Computed values

* MgO (100) [Fm-3m]/AlAs (110) [F-43m] interface: r2SCAN+rVV10 work of separation 0.527 J/m², shortest distance across 1.88 Å, interface dipole -2.23 eV
* film of MgO (100) [Fm-3m] on LiRhO2 (10-14) [R-3m]: r2SCAN+rVV10 with HSE06 band edges valence offset (film less substrate) -1.52 eV, conduction offset (film less substrate) 1.79 eV
* ScGe2 (021) [Cmcm]/ZnS (110) [F-43m], coincidence cell 2: r2SCAN+rVV10 with HSE06 band edges (remark: this method failed a lab check: a barrier's change between two metals on one substrate) electron barrier 1.06 eV, hole barrier 2.34 eV
* single-layer ZrS2 contacted by MoSi2 (110): r2SCAN+rVV10 unrelaxed work of separation 0.910 J/m², spacing 2.67 Å, work function of the contact 4.13 eV, change of vacuum level on adding the sheet 1.10 eV
* ZnSnF6 (01-12) [R-3]/CuAlO2 (11-20) [P63/mmc] interface: r2SCAN+rVV10 work of separation 0.650 J/m², shortest distance across 1.84 Å, interface dipole 1.03 eV
* MoSi2 (001) [I4/mmm]/GeO2 (100) [P42/mnm] interface, coincidence cell 2: r2SCAN+rVV10 shortest distance across 1.69 Å, interface dipole -0.923 eV
* BN (0001) [P63/mmc]/BaTiSi3O9 (0001) [P-6c2] interface: r2SCAN+rVV10 work of separation 0.317 J/m², shortest distance across 1.56 Å, interface dipole 0.212 eV
* Ga0.25In0.75As/In0.4375Al0.0625Ga0.5As interface (substrate: InP(001)): HSE06+SOC electron barrier from the first layer into the second 0.222 eV, hole barrier from the first layer into the second 0.0802 eV, calculated first layer's gap 0.448 eV, calculated second layer's gap 0.751 eV
* film of AlPO4 (0001) [P3121] on SiO2 (101) [P41212]: r2SCAN+rVV10 with HSE06 band edges valence offset (film less substrate) -0.743 eV, conduction offset (film less substrate) -0.458 eV
* single-layer GaTe contacted by ZrSiSe: r2SCAN+rVV10 unrelaxed work of separation 0.280 J/m², spacing 3.40 Å, work function of the contact 4.91 eV, change of vacuum level on adding the sheet -0.0640 eV
* V2Be3Si in P63/mmc: r²SCAN bulk modulus 186 GPa
* Fm-3m Mg2Si(110) on Fm-3m RbI(110): r2SCAN+rVV10 work of separation 0.321 J/m², shortest distance across 2.86 Å, interface dipole 1.73 eV